Simulation summary

amorphous Al2O3 with 7.2 OH/nm², reaction O-H* + Mo(NMe2)4 → O-Mo(NMe2)3* + HNMe2 (Mo(NMe2)4 = tetrakis(dimethylamido)molybdenum) at a full inhibitor layer of bis(dimethylamino)dimethylsilane (bound by SiMe2(NMe2)2 + H* → SiC4H12N* + C2H7N; 1.8 per nm²), cell footprint 1.11 nm² by HSE06-D3(BJ)//r2SCAN+rVV10 (remark: not checked against measurements; one patch of a glass that a learned potential made; the slab has a lower form) => ΔE_rxn (separated reactants → separated products) 0.33 eV
bare Ta(110), ordered monolayer of the phosphonic acid C4H11O3P (R-PO(OH)2 → RPO3H* + ½ H2, R = butyl), 5.21 molecules per nm², 2 per cell by rev-vdW-DF2 (remark: this kind of calculation missed its lab check; a proton has passed between the heads, so the equation gives their average form) => molecular layer thickness, taken as the vertical distance from the uncoated surface's top atom to the layer's top atom, H not counted 8.0 Å
(111) surface of iridium with 25% of its fcc hollows occupied by oxygen in a 2×2 superstructure, C atom (bonded to H, 2 C and Zr; one of 5 alike) of intact adsorbed ZrCp(NMe2)3, adsorbate coverage of 0.98 per nm² by r2SCAN ΔSCF on r2SCAN+rVV10 geometries (remark: not checked against measurements) => core-level C 1s binding-energy shift (relative to C bonded to H, 2 C and Zr in gaseous ZrCp(NMe2)3, after adding the adsorbate-free surface's work function) 0.31 eV, initial-state part of the C 1s shift (relative to C bonded to H, 2 C and Zr in gaseous ZrCp(NMe2)3, after adding the adsorbate-free surface's work function) 1.72 eV, final-state (screening) part of the C 1s shift (relative to C bonded to H, 2 C and Zr in gaseous ZrCp(NMe2)3, after adding the adsorbate-free surface's work function) -1.41 eV
amorphous In-Ga-Zn-O (In:Ga:Zn = 1:4:1), O atom (bonded to 2 Ga and 1 Zn; 3.37 Å from the defect) at interstitial H (charge +1; as a hydroxyl; nearest metals In at 2.5 Å, In at 2.7 Å, Ga at 3.0 Å, In at 3.2 Å and In at 3.3 Å) by HSE06 on r2SCAN geometries (remark: such values missed their lab check; a learned potential made the glass; the sign means little, as η is near 1) => oxygen-17 quadrupolar coupling C_Q 3.92 MHz
PtS2 monolayer on a polar CuInP2S6 monolayer, √3×√3/1×1 supercell, twist angle 30°, polar layer strained to match, its polarization pointing toward PtS2, which is on its Cu side by rev-vdW-DF2 (remark: not checked against measurements) => CBM offset ΔE_CBM of PtS2 referenced to the polar layer -0.604 eV, energy of the PtS2 conduction band bottom minus the vacuum energy under the polar layer -5.272 eV
I⁻ production by DEA to gas-phase ReI3 with ReI2 as the neutral fragment by B2GP-PLYP-D3(BJ)//ωB97X-D3(BJ) (remark: not checked against measurements) => thermodynamic threshold energy at 0 K -0.54 eV
hexagonal hafnium [No. 194], γ-line for a rigid shift of 1/3[2-1-10] on the (0001) plane by RPBE on r2SCAN geometries (remark: not checked against measurements; the true top may lie between two points) => unstable stacking fault energy γ_usf with in-plane relaxation also allowed 431 mJ/m²
H-covered 4H-SiC(000-1), reaction Al(CH3)3(g) + H* → Al(CH3)2* + CH4(g) (exchange with a surface group; the two bonds swap partners) at a surface C atom, 0.98 nm² cell by transition-state theory on rev-vdW-DF2//r2SCAN+rVV10 (remark: not checked against measurements) => log10 of the number of barrier crossings per second per free site from the gas at 1 Torr and 1100 °C -3.8, log10 of the number of barrier crossings per second per free site from the gas at 1 Torr and 1350 °C -3.1, log10 of the number of barrier crossings per second per free site from the gas at 1 Torr and 1600 °C -2.7, base-10 log of the elementary-step rate constant, in s⁻¹, from the adsorbed initial state at 1100 °C 6.0, base-10 log of the elementary-step rate constant, in s⁻¹, from the adsorbed initial state at 1350 °C 6.7
the gas-phase reaction BH2N(CH3)2 → BH2N(CH2)(CH3) + H by a collision-limit estimate on r2SCAN-D4//PBE0-D3(BJ) with Lindemann falloff (remark: not checked against measurements) => log10 of the upper-bound first-order rate constant (s⁻¹) at 300 °C under 100 Pa of N2 -16.3
indium gallium oxide (amorphous, 3 In per 1 Ga), O atom (bonded to 4 In; 3.17 Å from the defect) at interstitial H (charge +1; as a hydroxyl; nearest metals In at 2.5 Å, In at 2.6 Å, In at 2.8 Å, In at 2.9 Å and In at 2.9 Å) by r²SCAN (remark: not checked against measurements; a learned potential made the glass; without the cell's charged background, about 0.2 eV higher per unit of positive charge; with the core hole its sign may differ) => O 1s binding energy shift in the initial-state approximation, relative to the O mean in the pristine film 0.28 eV, defect-induced initial-state shift in the O 1s binding energy of the same atom 0.13 eV
cubic nickel monoaluminide [No. 221], P interstitial defect, in equilibrium with PH3 and H2 at 1 bar each, compound phases excluded by PBEsol on rescaled r2SCAN geometries (remark: not checked against measurements) => log₁₀ ceq (dissolved P atoms per host atom, T = 100 °C) -48.6, log₁₀ ceq (dissolved P atoms per host atom, T = 400 °C) -26.3, log₁₀ ceq (dissolved P atoms per host atom, T = 800 °C) -15.7
gas-phase ion-pair formation e⁻ + ZnMe2 → ZnMe⁺ + CH3⁻ + e⁻ by B2GP-PLYP-D3(BJ)//ωB97X-D3(BJ) (remark: not checked against measurements) => thermodynamic threshold energy at 0 K 10.36 eV